When threefold vacancy beside Si in HfO2, 6 nm on 3 nm of SiO2 is calculated with VASP (PBEsol, Makov-Payne), the E_B is 0.855 eV, the memory window ΔV_th is 4.31 V, the log₁₀(t_ret/s) is 6.20 and the log10 of the erase time in seconds is -0.376.